Calculated properties

Formula; Symmetry; Case; Method; Remark; Result
monoclinic TiPtS2Se2; P2/m, No. 10; on the lattice of SnPtS2Se2; PBE+D3(BJ); -; "average nearest-neighbor distance 2.484 angstrom; mean bond length between the Ti site and its 6 nearest neighbours 2.532 angstrom"
NbSe2; -; sheet; LDA; -; "average nearest-neighbor distance 2.568 angstrom; out-of-plane distance between the outermost atoms 3.324 angstrom; cell length a 3.390 angstrom; mean bond length between the Nb site and its 8 nearest neighbours 2.773 angstrom"
tetragonal lanthanum nickel borocarbide (LaNi2B2C); I4/mmm, No. 139; on the lattice of LuNi2B2C; PBEsol; -; "average nearest-neighbor distance 1.837 angstrom; mean bond length between the La site and its 4 nearest neighbours 2.426 angstrom"
trigonal Pt3TeSe5; P31m, No. 157; +3% uniaxial strain along [11-20], other dimensions held; rev-vdW-DF2; -; "average nearest-neighbor distance 2.570 angstrom; shortest Se–neighbor distance in the first coordination shell 2.552 angstrom; longest Se bond length in the first coordination shell 2.608 angstrom"
tetragonal HfVO4; P-4m2, No. 115; on the lattice of HfSnO4; PBEsol; -; "average nearest-neighbor distance 1.993 angstrom; mean bond length between the V site and its 4 nearest neighbours 1.968 angstrom"
monoclinic GaB4P5; Cm, No. 8; +2.4% shear strain between [001] and [010]; PBE; -; "average nearest-neighbor distance 2.008 angstrom; shortest B–neighbor distance in the first coordination shell 1.961 angstrom; longest B bond length in the first coordination shell 2.029 angstrom"
ScY2Al3N6; P3m1; on the lattice of ScIn2Al3N6; PBEsol; -; "average nearest-neighbor distance 1.963 angstrom; mean bond length between the Y site and its 4 nearest neighbours 2.148 angstrom"
Zr2SnPtS8; -; two-dimensional structure, on the lattice of Zr2SnPtSe8; LDA; -; "average nearest-neighbor distance 2.455 angstrom; out-of-plane distance between the outermost atoms 2.839 angstrom; mean bond length between the S site and its 3 nearest neighbours 2.529 angstrom"
LiCd2Al2; P4/nmm; on the lattice of LiZn2Al2; PBEsol; -; "average nearest-neighbor distance 2.590 angstrom; average distance from the Cd site to its first coordination shell 2.693 angstrom"
Mg2SnSiAs4; I-4; -3% biaxial strain in the (110) plane, other dimensions held; PBEsol; -; "average nearest-neighbor distance 2.411 angstrom; shortest Mg–neighbor distance in the first coordination shell 2.539 angstrom; longest Mg bond length in the first coordination shell 2.584 angstrom"
trigonal RuNiCo; P3m1, No. 156; on the lattice of RuIrCo; PBEsol; doubtful; "average nearest-neighbor distance 2.579 angstrom; mean bond length between the Ni site and its 12 nearest neighbours 2.626 angstrom"
monoclinic TaNb3C4; Pm, No. 6; on the lattice of TaNb3N4; PBE; -; "average nearest-neighbor distance 2.036 angstrom; mean bond length between the C site and its 4 nearest neighbours 2.043 angstrom"
ScGaBN3; P-3m1; on the lattice of ScAlBN3; r2SCAN; -; "average nearest-neighbor distance 1.742 angstrom; mean bond length between the Ga site and its 5 nearest neighbours 2.015 angstrom"
cubic MnZn; Pm-3m, No. 221; on the lattice of AgZn; PBE; -; "average nearest-neighbor distance 2.756 angstrom; mean bond length between the Mn site and its 8 nearest neighbours 2.756 angstrom"
tetragonal PtNi3Al4; P4/mmm, No. 123; +2.4% biaxial strain in the (001) plane, other dimensions held; PBE; -; "average nearest-neighbor distance 2.574 angstrom; shortest Pt–neighbor distance in the first coordination shell 2.698 angstrom; longest Pt bond length in the first coordination shell 3.126 angstrom"
wurtzite AlSb; P63mc; +1.5% shear strain between [11-20] and [0001]; PBE; -; "average nearest-neighbor distance 2.692 angstrom; shortest Al–neighbor distance in the first coordination shell 2.692 angstrom; longest Al bond length in the first coordination shell 2.706 angstrom"
Hf2TiN3; I4/mmm; +4.5% shear strain between [110] and [001]; PBE; -; "average nearest-neighbor distance 2.186 angstrom; shortest Hf–neighbor distance in the first coordination shell 2.143 angstrom; longest Hf bond length in the first coordination shell 2.327 angstrom"
cubic niobium nitride (NbN); Fm-3m, No. 225; on the lattice of ZrN; LDA; -; "average nearest-neighbor distance 2.265 angstrom; mean bond length between the Nb site and its 6 nearest neighbours 2.265 angstrom"
monoclinic SnGe2Si2; Cm, No. 8; -3% biaxial strain in the (100) plane, other dimensions held; PBEsol; -; "average nearest-neighbor distance 2.386 angstrom; shortest Ge–neighbor distance in the first coordination shell 2.370 angstrom; longest Ge bond length in the first coordination shell 2.574 angstrom"
rhombohedral octalithium plumbate (Li8PbO6); R-3, No. 148; -3% biaxial strain in the (11-20) plane, other dimensions held; PBEsol; -; "average nearest-neighbor distance 1.892 angstrom; shortest O–neighbor distance in the first coordination shell 1.825 angstrom; longest O bond length in the first coordination shell 2.186 angstrom"
NbW3O8; Cm; on the lattice of NbV3O8; PBEsol; -; "average nearest-neighbor distance 1.901 angstrom; average distance from the W site to its first coordination shell 1.973 angstrom"
Sn2GePb; P3m1; -3% uniaxial strain along [0001], other dimensions held; PBEsol; -; "average nearest-neighbor distance 2.716 angstrom; shortest Pb–neighbor distance in the first coordination shell 2.688 angstrom; longest Pb bond length in the first coordination shell 2.806 angstrom"
orthorhombic ZrPb2O; Cmmm, No. 65; on the lattice of ZrSn2O; PBEsol; -; "average nearest-neighbor distance 2.517 angstrom; mean bond length between the Pb site and its 7 nearest neighbours 2.829 angstrom"
hexagonal Hf3Si3N8; P-6, No. 174; on the lattice of Ge3Si3N8; PBE; -; "average nearest-neighbor distance 1.785 angstrom; mean bond length between the Hf site and its 4 nearest neighbours 2.018 angstrom"